Simulation summary

- gaseous SbPhCl2, name: dichloro(phenyl)antimony: CCSD(T)//ωB97X-D3(BJ) (remark: not checked against measurements) ionization energy without geometry relaxation 9.59 eV, adiabatic ionisation energy 9.03 eV, vertical electron affinity 0.35 eV, EA (adiabatic) 1.69 eV, vertical detachment energy of the anion 3.29 eV
- reaction of Si(OH)3-OH with H3PO4 in water that breaks the Si-O bond, +1 explicit H2O, [etchant] = 1 M, associative route: DLPNO-CCSD(T)/CBS//B3LYP-D4 plus ωB97M-V/SMD solvation (remark: this method missed its lab check; in ωB97M-V/SMD it lies below a neighboring minimum, so is no barrier from that side) ΔG at 25 °C from the separated reactants to the first transition state (Si–O bond formation with hydrogen transfer) 55.7 kJ/mol
- diamond cubic elemental silicon, complex formed by a substitutional Se dopant and a substitutional Sn dopant, total magnetization (μB): 0 for q = +2, 1 for q = +1: r²SCAN (remark: such values missed their lab check) structural relaxation energy of the q = +2 state from the atomic positions of the q = +1 state 0.03 eV, mean number of phonons emitted (Huang–Rhys factor) on relaxing in charge state +2 from the charge +1 geometry 1.5, effective phonon frequency ħΩ for charge state +2 in the +2/+1 configuration coordinate diagram 23 meV, structural relaxation energy of the q = +1 state from the atomic positions of the q = +2 state 0.03 eV, mean number of phonons emitted (Huang–Rhys factor) on relaxing in charge state +1 from the charge +2 geometry 1.4, effective phonon frequency ħΩ for charge state +1 in the +2/+1 configuration coordinate diagram 22 meV
- 4H-SiC(000-1) surface terminated by one H on every topmost C atom, etch step (*Si)3CH + Cl(g) → (*Si)3C• + HCl(g) (Cl• taking H), lateral cell area of 0.98 nm²: r²SCAN+rVV10 (remark: not checked against measurements; on the hexagonally stacked one of this polytype's two terraces; the gas has taken charge in one state, which semilocal DFT tends to put too low; without the halogen atom's spin-orbit coupling) adsorption energy before reaction (negative if bound) -1.16 eV
- tetragonal Al3Hf (space group I4/mmm), unsupported (101) film with a thickness of 0.81 nm, made, tI8 D0₂₂ lattice, 9-layer slab cut 0.90 Å above the next Al layer, Al termination top and bottom: RPBE on rescaled r²SCAN geometries (remark: this method missed its lab check on elements' work functions; partly reconstructed from the ideal cut) work function 4.00 eV
- initially bare cubic TaN(100), then modified (N replaced by O: 5.2 per nm²), recoil ejection of O from the surface, kick along the outward normal to the O atom, which has 2 O-Ta bonds to the surface and is outermost, 0.77 nm² cell at 0 K, one trajectory after a recoil of 9.127 eV: r²SCAN molecular dynamics maximum attractive force on the departing O atom 5.97 eV/Å, vertical rise Δz of O at maximum force 0.71 Å, trajectory angle to the surface normal upon detachment of the oxygen 30 degrees, in-plane E_k of the O recoil as it escapes the surface 0.24 eV, kinetic energy in the slab upon escape of the oxygen atom 0.47 eV, largest displacement of any substrate atom when the oxygen atom breaks free of the surface 0.18 Å
- amorphous indium-gallium oxide (1:5 In:Ga), Ga atom (with a share of the trapped electrons; neighbours O at 1.88, 1.89 and 1.96 Å; nearest metal Ga at 2.41 Å; 2.7 Å from the defect) at interstitial H (charge -1; as a hydroxyl; nearest metals Ga at 2.3 Å, Ga at 2.5 Å, Ga at 2.6 Å, Ga at 2.7 Å and Ga at 2.7 Å): LAK on r²SCAN geometries (remark: such values missed their lab check; a learned potential made the glass; metals trap two of the electrons, and in HSE06 such forms are almost never as stable as charge +1; includes a lasting rearrangement of the glass) ⁷¹Ga quadrupolar coupling constant C_Q -32.0 MHz, quadrupole asymmetry parameter η 0.24
- α-cristobalite SiO2(101) with 4.9 single silanols per nm², band of the torsion of OH bonded to Hf (the lower in wavenumber of 2 such; one mode per cell) at the reacting site after the step O-Hf(C5H5)(NMe2)(OH)* + H2O → O-Hf(C5H5)(OH)2* + HNMe2 (earlier: HfCp(NMe2)3 binds at O-H and loses NMe2 as HNMe2, then H2O replaces the grafted group's NMe2 with OH, releasing HNMe2), 1.6 nm² cell: r²SCAN+rVV10 (remark: not checked against measurements; the product may have lower forms; less sure, as it couples to atoms that were held) I_IR per cell (E ⊥ surface) 50 km/mol
- reaction Ir(cod)(Cp)* → Ir(cyclo[CCH2CH2CHCHCH2CH2CH])(Cp)* + H* on Ir(211) precovered with 7.7 NH per nm², 1.82 nm² cell, cod: 1,5-cyclooctadiene: r²SCAN+rVV10//rev-vdW-DF2 (remark: the same calculation in rev-vdW-DF2 missed its lab check on clean surfaces' barriers; the clean surface was searched harder than the layer; it binds differently on the clean surface) transition-state energy relative to that on the clean surface, both referenced to the gas phase 3.06 eV
- Mo at the Σ5 (210)[001] symmetric tilt grain boundary in fcc Cu, substituting for Cu, 3.5 solute atoms per nm²: LDA (remark: the functionals differ on the solute's moment) magnetic moment at the Mo solute site 0.00 μB
- chlorinated HfO2(-111) (monoclinic) with 2.3 terminal Cl and 6.9 bridging Cl per square nanometre, one impact of a neutral 15 eV Ar atom, incident along the normal, aimed at a point 0.1 Å from the highest atom, which is Cl, on a line that passes 0.07 Å from Cl 2.1 Å above the top and 0.70 Å from Hf 0.2 Å below the top, slab at 0 K, at the moment of the greatest force on the projectile: r²SCAN molecular dynamics (remark: the total energy wasn't well conserved; one trajectory, not a mean) projectile KE 3.06 eV
- an O vacancy with added H and OH near the interface of SiO2 on Si(001) (model 3), 0.3 Å into the Si from interface 1: r²SCAN (remark: one site in one model; shallow levels aren't counted; a lower structure may be missing) q for all E_F within the Si band gap 0.00 e
- Ge(100)-(2×1) with 0.5 ML SH and 0.5 ML H (one of each on every dimer, SH all on one side of the row), band of the antisymmetric Hf-N stretch of N bonded to two C and Hf (mixed with the rock of CH3 bonded to N; symmetric N-C stretch of CH3 bonded to N; one mode per cell) at the reacting site after the step S-H* + Hf(NMe2)4 → S-Hf(NMe2)3* + HNMe2, lateral cell size 1.3 nm²: rev-vdW-DF2 (remark: not checked against measurements; the product may have lower forms) I_IR per cell (E ⊥ surface) 3.6 km/mol
- vacuum-separated ZrO2 (101) slab containing 4 cation planes and constructed from the non-centrosymmetric orthorhombic structure (space group Pca2_1), polar along c, both faces bare: r²SCAN on r²SCAN+rVV10 geometries (remark: not checked against measurements; it may have no barrier to the lower form; only metastable) ΔE_vac (P+ surface minus P− surface) -0.99 eV
- GaP (F-43m) with Be on 6.25% of the Ga sites (1.5×10²¹ cm⁻³), periodic array of neutral dopants, at the undoped r2SCAN lattice, no spin-orbit coupling: HSE06 on r²SCAN geometries (remark: not checked against measurements) Fermi level position below the valence band maximum 0.339 eV, E_CBM − E_F 2.574 eV
- vacant O site near the interface of orthorhombic-phase Hf0.5Zr0.5O2(100) on amorphous Al2O3, d = 1.0 Å from interface 2 into a-Al2O3, first shell 2 Al / 1 Zr: HSE06 (remark: one site in one model; shallow levels aren't counted; a lower structure may be missing) thermodynamically stable charge state at E_F = E_VBM of orthorhombic Hf0.5Zr0.5O2 2 e, favoured charge state with the Fermi level at the conduction band edge of orthorhombic Hf0.5Zr0.5O2 0.00 e
- amorphous In-Ga-Zn oxide (In:Ga:Zn = 1:4:1), O atom (bonded to 3 Ga and 1 Zn; 3.20 Å from the defect) at interstitial H (charge -1; as H on metal; nearest metals Ga at 1.6 Å, Ga at 1.6 Å, Ga at 2.5 Å, Ga at 3.1 Å and Ga at 3.3 Å): LAK on r²SCAN geometries (remark: such values missed their lab check; a learned potential made the glass; usually not the lowest form at this charge; includes a lasting rearrangement of the glass) C_Q(¹⁷O) 1.12 MHz
- perovskite BaTiO3 with 1 W for Ti and 1 Ba vacancy in 8 formula units, lowest arrangement found, stress-free, space group R3m, pseudocubic axes a ≤ b ≤ c, single domain at 0 K and fixed strain: PBEsol (remark: the same calculation in r2SCAN+rVV10 missed its lab check; the cell is polar, so this may be a frozen ferroelectric's response) directionally averaged static relative permittivity ε_r 108, static ε_r (E ∥ a) 108, static permittivity in the b direction 108, static dielectric tensor component ε_cc 108
- a single Co adatom on Al(111) under 1.5% of biaxial tension: transition-state theory on r²SCAN+rVV10 (remark: not checked against measurements; the adatom is metastable, as it's lower once it enters or rearranges the surface; functionals disagree on its spin; the prefactor is assumed, and may be tenfold off; only a scale, as the barrier is under 3 kT) hopping rate per path in the easiest direction at 400 °C 1e+12 s⁻¹
- acidic Si–C hydrolysis (cluster: Si(OH)3-CH3, model for: low-k SiCOH, etchant: aq. H3O⁺), with 4 extra explicit water molecules and 1 M etchant, via a direct route with no adduct, other than the lowest route identified: ωB97M-V/SMD//B3LYP-D4 (remark: this method missed its lab check; probably too high, as the hydronium must stay beside the bond) ΔG‡ at 25 °C (maximum rise in G from the reactants or any prior minimum) 173.5 kJ/mol
- C-for-O substitution with extra H near the interface of a-SiO2 capping a-InGaZnO4 (model 2), z = 1.7 Å into amorphous SiO2, with z = 0 at interface 1: HISS (remark: one site in one model; shallow levels aren't counted; the passivant doesn't stay bonded at the defect; a nearby site is lower; a lower state of another sort isn't counted; includes a wider rearrangement of the stack; a more oxidized form may be more stable) stable charge state at the VBM of amorphous InGaZnO4 5 e
- a bilayer of BiTeBr (Te-Bi-Br from the bottom) on BiTeBr (Br-Bi-Te from the bottom) sliding from AcB CbA to AcB AcB stacking, sites lettered from the bottom, anions in capitals: rev-vdW-DF2 (remark: not checked against measurements) in-plane lattice constant held at the single-layer value 4.279 Å
- β-Ga2O3(010), hydroxylated, terminal OH 5.8 nm⁻², bridging OH 5.8 nm⁻², reaction O-H* + Ga(NMe2)3 → O-Ga(NMe2)2* + HNMe2 (first ligand exchange), 1.37 nm² slab cell: r²SCAN+rVV10 (remark: not checked against measurements; other bonds change too) ΔE_rxn from the separated reactants to the adsorbed products, prior to desorption -1.92 eV
- vitreous GeSe, reaction Ge-Ge + CH3OH → Ge-OCH3 + H-Ge of one molecule with one Ge-Ge bond, for cleavage of one 2.55 Å bond chosen for its low TS energy, with attack on Ge bound to 1 Se and 3 Ge, the leaving-group Ge joined to 3 Se and 1 Ge at 110°, 110° and 127° to the cleaved bond: r²SCAN on r²SCAN+rVV10 geometries (remark: the same calculation in r2SCAN+rVV10 missed its lab check on reaction energies; a learned potential made the glass; other bonds change too) reaction energy relative to the gas-phase molecule and the pristine glass (negative = exothermic) 1.27 eV
- bcc Mo Σ5 (310)[001] symmetrical tilt grain boundary with Bi impurity, 1 solute atom per 0.78 nm²: RPBE (remark: only its sign in r2SCAN was checked against measurements) Δ(2γ_int) per solute atom in the Rice-Wang model, solute at its most stable site on either fracture surface (negative = embrittling) -3.26 eV
- BPSG with an atomic ratio B:P:Si = 3:2:14 (modeled as Si28B6P4O75), reaction P=O + H2 → P(H)-OH of one molecule with one P=O bond, for one 1.45 Å bond taken as typical, with the attacked P fourfold coordinated by O at 1.45, 1.57, 1.57 and 1.58 Å and the doubly bonded O 1-fold coordinated by P: transition-state theory on r²SCAN+rVV10 (remark: not checked against measurements; the glass is a bond-switching model; no tunnelling or back reaction) log₁₀(k_0/s⁻¹) at 900 °C, with the zero-point term absorbed into the prefactor k_0 10.8
- tetragonal BaTiO3 (space group P4mm), vanadium (V, which isn't a vacancy) on Ti's site: r²SCAN with HSE06 band edges (remark: the perfect host is probably unstable at 0 K; less sure for a partly filled d or f shell; the host's gap is unsure; this method missed its lab check) E(+1/0) - E_VBM 2.30 eV, donor ionization energy (+1/0) 1.00 eV, acceptor ionization energy (0/-1) 2.57 eV, E_CBM - E(0/-1) 0.74 eV, E(-1/-2) - E_VBM 2.84 eV, E_CBM - E(-1/-2) 0.47 eV
- amorphous In-Ga-Zn oxide (In:Ga:Zn = 1:1:2), O atom (bonded to 2 Ga and 1 Zn at 1.85 to 1.89 Å), defect-free, quenched sample 8: r²SCAN with semicore states (remark: such values missed their lab check; a learned potential made the glass) C_Q(¹⁷O) 5.39 MHz
- amorphous indium-gallium oxide (2:1 In:Ga), O atom (bonded to 1 In and 2 Ga; 1.99 Å from the defect) at interstitial H (charge +1; as a hydroxyl; nearest metals In at 2.6 Å, In at 2.8 Å, In at 2.8 Å, Ga at 3.3 Å and In at 3.6 Å): HSE06 on r²SCAN geometries (remark: such values missed their lab check; a learned potential made the glass) C_Q(¹⁷O) 2.93 MHz
- fluorinated (111) facet of bixbyite In2O3 carrying 3.4 F per square nanometre, ligand transfer F* + HI → I* + HF, which hands I to a top In atom (originally bonded to 3 O and 3 F), lateral cell area of 1.78 nm²: r²SCAN+rVV10 (remark: the reagent may bind far more strongly at the surface's O) ZPE correction to the activation energy from the adsorbed state -0.04 eV, ΔZPE of adsorption before reaction 0.04 eV
- Rh(EtCp)(cod) adsorbed on Rh(111) precovered with 5.7 NH per nm², 1.57 nm² cell, cod: 1,5-cyclooctadiene: r²SCAN+rVV10//rev-vdW-DF2 (remark: the same calculation in rev-vdW-DF2 missed its lab check on clean surfaces; the slab's lower magnetic state isn't used) ΔE_ads (negative for stable adsorption) -1.26 eV
- vanadium on In's site in free-standing monolayer InSe: dielectric-dependent range-separated hybrid r²SCAN (remark: such values missed their lab check) E(+1/0) - E_VBM 0.46 eV, donor ionization energy (+1/0) 2.71 eV, ε(+1/0) vs. vacuum -6.48 eV, acceptor ionization energy (0/-1) 2.29 eV, E_CBM - E(0/-1) 0.88 eV, ε(0/-1) vs. vacuum -4.65 eV